interstitial O at the metastable form of the coincidence interface of IrAl(110) with O-terminated α-quartz SiO2(0001), one solute atom per 1.27 nm², matched at 10:6 surface cells, rotated by 0°, SiO2 strained by 1.4% and -0.6% by DFT (r2SCAN) (remark: this method missed its lab check; an idealized interface, with no sites tried inside the SiO2; the partner has distorted; the clean interface may be only metastable; the host has moments that may be an artifact; the conductor would break within itself first; the fracture surfaces are metastable; the bare oxygen-rich face may have a lower form) -> Rice-Wang change in the work of separation per solute atom (negative if embrittling) (solute on the IrAl fracture surface) -1.94 eV, change in the work of separation per area (solute on the IrAl fracture surface) -0.25 J/m²
gaseous Si(CH2SiMe3)Cl3, name: trichloro(trimethylsilylmethyl)silane by ωB97M-V//ωB97X-D3(BJ) -> adiabatic electron affinity 0.29 eV
m-ZrO2(-111) fluorinated to 18.0 F per nm², reaction Zr(CH3)2* + F* + CH4(g) → Zr(CH3)3* + HF(g) at a top Zr atom (originally bonded to already come out onto the surface, 6.4 Å from its site, and has 6 F), in a rebuilt form of the surface, 1.33 nm² cell by rev-vdW-DF2//r2SCAN+rVV10 (remark: not checked against measurements; includes a rearrangement of the surface; the surface has many rebuilt forms, and lower ones may exist; the surface is metastable, as it has a lower form) -> reaction energy of the ligand's uptake 2.43 eV
180° domain wall on the (100) plane in tetragonal PbTiO3, at -2% biaxial strain across the polar axis by DFT (PBEsol) (remark: the same calculation in r2SCAN+rVV10 missed its lab check) -> wall width 2ξ of a tanh profile 2.1 Å
vacancy-compensated Mg-doped Pca2₁ ZrO2, Mg on 3.12% of cation sites and vacancies on 1.56% of O sites, clamped to the polar phase's (001) plane at -2% biaxial strain, in its own lowest orientation, one quasi-random Zr31MgO63 cell by DFT (r2SCAN) (remark: not checked against measurements) -> shortest edge of the pseudocubic cell 4.969 Å, middle edge of the pseudocubic cell 5.171 Å, longest edge of the pseudocubic cell 5.299 Å
4H-silicon carbide (P63mc), Fe_Si defect, 4H polytype, hexagonal (h) Si site, charge -1, 5 unpaired electrons by DFT (r2SCAN) -> on-site force constant of Fe (softest direction) 17.2 eV/Å², on-site force constant of Fe (intermediate direction) 17.8 eV/Å², on-site force constant of Fe (stiffest direction) 17.8 eV/Å²
dissociation of an isolated Se(CF3)Cl molecule into Se(CF3) and Cl⁻ upon capture of a free electron by B2GP-PLYP-D3(BJ)//ωB97X-D3(BJ) (remark: not checked against measurements) -> thermochemical threshold energy at 0 K -1.00 eV
clean W(110) surface, reaction HexSH → C6H13S* + H* (by S-H scission; HexSH = hexanethiol), 1.13 nm² cell, gas at 10 Pa by transition-state theory on r2SCAN+rVV10 (remark: this method missed its lab check on sticking probabilities; an upper limit; no saddle was found) -> log10 of the reaction probability per collision (250 °C) 0.0
amorphous InGaZnO_x (In/Ga/Zn molar ratio 3/1/1), In atom (bonded to 6 O; 3.77 Å from the defect) at an O vacancy holding one H (charge -1; as H on metal; the missing O was bonded to 2 In and 1 Ga; nearest metals Ga at 1.9 Å, In at 2.2 Å, In at 2.5 Å, In at 3.5 Å and In at 3.7 Å) by HSE06 on r2SCAN geometries (remark: such values missed their lab check, which had only other elements; a learned potential made the glass; it may ionize in a larger cell; metals trap two of the electrons, and in HSE06 such forms are almost never as stable as charge +1) -> quadrupole coupling C_Q of ¹¹⁵In 222 MHz
SiHBr3 adsorbate on the silicon-terminated (111) face of TiSi2 in the C54 structure by rev-vdW-DF2 (remark: this method missed its lab check on binding energies; some starts fell apart, so it may be short-lived) -> harmonic free energy of adsorption at 10 Pa (200 °C) 0.83 eV, harmonic free energy of adsorption at 10 Pa (300 °C) 1.09 eV, harmonic free energy of adsorption at 10 Pa (400 °C) 1.34 eV
amorphous Ga2O3, Ga atom (bonded to 5 O at 1.89 to 1.99 Å), defect-free, quenched sample 3 by HSE06 on r2SCAN geometries (remark: such values missed their lab check; a learned potential made the glass) -> quadrupole coupling C_Q of ⁷¹Ga 30.6 MHz
the reaction Ir(cod)(Cp)* + O* → Ir(cod)* + cyclo[CH(O)CHCHCHCH]* on Ir(111), cod: 1,5-cyclooctadiene by RPBE//rev-vdW-DF2 (remark: the path may rise further; only an estimate, as no saddle converged) -> activation barrier from the separately adsorbed reactants 2.13 eV
O on an inner site of N in free-standing monolayer WSi2N4 by r2SCAN+rVV10 -> most stable charge with Fermi level in mid gap 1 e
pair of neutral Pd and La atoms in vacuum, lowest electronic state found, relative to the separate atoms by scalar-relativistic MP2 (remark: not checked against measurements) -> interaction energy (2 Å apart) -2.821 eV, interaction energy (2.2 Å apart) -4.038 eV
non-crystalline Si3N4 with 4.3 surface NH2 and 4.3 surface NH per square nanometer, reaction N-H* + Ru(EtCp)2 → N-Ru(EtCp)* + EtCpH (Ru(EtCp)2 = bis(ethylcyclopentadienyl)ruthenium) at a full inhibitor layer of HCOOH (bound by HCOOH + NH2* → CHO2* + NH3; 4.3 per nm²), 1.16 nm² cell by r2SCAN+rVV10 (remark: one patch of a glass that a learned potential made; the slab has a lower form) -> reacting H-C distance at the transition state 2.61 Å, reacting Ru-N distance at the transition state 2.15 Å, reacting N-H distance at the transition state 1.48 Å, reacting Ru-C distance at the transition state (shortest of 5) 2.22 Å, reacting Ru-C distance at the transition state (longest of 5) 3.52 Å
amorphous InGaZnO4 of low density (5.53 g/cm³), O atom (bonded to 1 In, 1 Ga and 1 Zn; 2.38 Å from the defect) at interstitial H (charge +1; as a hydroxyl; nearest metals Ga at 2.3 Å, Zn at 2.6 Å, Zn at 2.9 Å, Zn at 3.6 Å and Zn at 3.6 Å) by LAK on r2SCAN geometries (remark: such values missed their lab check; a learned potential made the glass; includes a lasting rearrangement of the glass) -> quadrupole coupling C_Q of ¹⁷O 4.89 MHz
gaseous AlMe3(C2H4)⁻, doublet, anion of: (ethylene)trimethylaluminium by ωB97X-D3(BJ) -> zero-point energy 4.222 eV
second intermediate in the aqueous cleavage of the Si-Si bond of Si(OH)3-SiH2OH (a cluster model of silicon) by HF2⁻, 3 further explicit waters, etchant at 1 mol/L, associative path; at this point: with the bond broken and a new group on the center by B3LYP-D4/C-PCM -> Si-Si distance (bond to the leaving group) 4.042 Å, Si-F distance (new bond) 1.612 Å, angle between the new bond and the bond to the leaving group 155 degrees
gaseous Sn(tBu)(NMe2)3, name: (tert-butyl)tris(dimethylamido)tin by binary-encounter-Bethe (BEB) theory on Hartree-Fock orbitals with an ωB97M-V threshold (remark: not checked against measurements) -> electron-impact ionization rate coefficient (Maxwellian electrons, kT = 2 eV) 1.5e-15 m³/s, electron-impact ionization rate coefficient (Maxwellian electrons, kT = 3 eV) 9.2e-15 m³/s, electron-impact ionization rate coefficient (Maxwellian electrons, kT = 5 eV) 5.2e-14 m³/s, electron-impact ionization rate coefficient (Maxwellian electrons, kT = 10 eV) 2.6e-13 m³/s
amorphous In-Ga-Zn oxide (In:Ga:Zn = 4:1:1), O atom (bonded to 3 In and 1 Ga; 3.86 Å from the defect) at an O vacancy holding one H (charge +1; as H on metal; the missing O was bonded to 4 In; nearest metals In at 2.0 Å, In at 2.3 Å, In at 2.6 Å, In at 2.6 Å and In at 3.5 Å) by DFT (r2SCAN) (remark: such values missed their lab check; a learned potential made the glass) -> quadrupole coupling C_Q of ¹⁷O -1.92 MHz, field-gradient asymmetry η 0.78
amorphous Al2O3 film surface with an areal OH density of 7.2/nm², reaction O-H* + AlMe3 → O-AlMe2* + CH4 (AlMe3 = trimethylaluminium) at a full inhibitor layer of aniline (bound by aniline + OH* → C6H6N* + H2O; 4.5 per nm²), less one molecule per cell,, 1.11 nm² cell, gas at 10 Pa by transition-state theory on rev-vdW-DF2//r2SCAN+rVV10 (remark: not checked against measurements; one patch of a glass that a learned potential made; the slab has a lower form; with estimated vibrations) -> log10 of the net rate per site in s⁻¹, ignoring competing reactions (150 °C) -3.9, log10 of the net rate per site in s⁻¹, ignoring competing reactions (250 °C) -3.7, log10 of the net rate per site in s⁻¹, ignoring competing reactions (350 °C) -3.5
gas-phase dissociative ionization e⁻ + IrCp(NMe3) → IrCp⁺ + NMe3 + 2 e⁻ by r2SCAN-D4//ωB97X-D3(BJ) (remark: not checked against measurements) -> thermochemical threshold energy at 0 K 8.40 eV
single Rh adatom on free-standing pristine monolayer h-BN under 2% biaxial tensile strain by r2SCAN+rVV10 (remark: not checked against measurements) -> barrier to pass through the sheet from where it lands 5.67 eV
reaction in water in which HO2⁻ oxidizes the Si–Ge bond of Si(OSiH3)2(GeH3)-GeH3 (a molecular model of SiGe underneath its native oxide), 3 further explicit waters, etchant at 1 mol/L, multistep oxidation by LC-ωPBE-D3(BJ)/SMD//B3LYP-D4 (remark: this method missed its lab check; no saddle was found, so a constrained structure stands in for it) -> Gibbs energy of the first transition state relative to the separated reactants (Si-O forms, 25 °C) 36.3 kJ/mol
gas-phase reaction Al(CH3CH(CH2)CH3)2F → Al(CH3CH(CH2)CH3)(CH3CHCH2)F + CH3 by a collision-limit estimate on r2SCAN-D4//PBE0-D3(BJ) with Lindemann falloff (remark: not checked against measurements) -> log10 of an upper bound on the rate constant in s⁻¹ (300 °C, in 100 Pa of N2) -7.0
hydrogen-passivated Ge(100)-2×1 surface with one hydrogen atom on each dimer atom, etch step (*Ge)GeF3 + HF(g) → *GeH + GeF4(g) (HF breaking the last Ge-Ge back bond; once the site has reacted with 2 HF), 1.28 nm² cell by HSE06-D3(BJ)//r2SCAN+rVV10 with a ωB97M-V cluster correction (remark: not checked against measurements) -> adsorption energy before reaction (negative if bound) -0.36 eV
the reaction Ru(chd)(CO)* → Ru(chd)* + CO* on Ru/Si-terminated CsCl-type RuSi(110), chd: 1,3-cyclohexadiene by rev-vdW-DF2 (remark: this method puts whole depositions too far uphill) -> reaction energy (each species adsorbed separately) 0.18 eV
cubic HfC (hafnium carbide) (Fm-3m), H trapped at a vacancy of C, H next to 6 Hf by PBEsol on rescaled r2SCAN geometries (remark: not checked against measurements) -> binding energy of interstitial H to the vacancy (positive if they attract, without zero-point energy) 1.67 eV, binding energy of interstitial H to the vacancy (positive if they attract, with zero-point energy from r2SCAN) 1.84 eV
the gas-phase dissociation GaH(OH)2⁺ → GaH(OH)⁺ + OH by ωB97M-V//ωB97X-D3(BJ) (remark: not checked against measurements) -> dissociation energy at 0 K 1.13 eV
gaseous Hf(NH2)4, name: tetraamidohafnium by ωB97X-D3(BJ) -> Hirshfeld charge on the Hf atom 0.78 e, Hirshfeld charge on each amido ligand -0.19 e
zinc-blende SiGe (F-43m), Ir on Si's site, an ordered alloy, charge +1, atom: Ge with 1 Ir at 2.39 Å and 3 Si at 2.42 Å, 2.4 Å from the defect by HSE06 ΔSCF on r2SCAN geometries (remark: such values missed their lab check; one k-point can split like atoms by about 0.3 eV) -> core-level Ge 2p binding-energy shift (relative to the perfect crystal) 0.30 eV
ZnO (P63mc) with Ti on 2.78% of the Zn sites (1.2×10²¹ cm⁻³), periodic array of neutral dopants, at the undoped r2SCAN lattice, no spin-orbit coupling by TASK on r2SCAN geometries (remark: the same calculation in HSE06 missed its lab check; dopant states pin the Fermi level, so the carrier count is an estimate) -> rise of the absorption edge (undoped host with as many electrons in rigid bands) 1.679 eV, optical effective mass (undoped host with as many electrons in rigid bands) 0.520 m_e, unscreened plasma energy (undoped host with as many electrons in rigid bands) 2.29 eV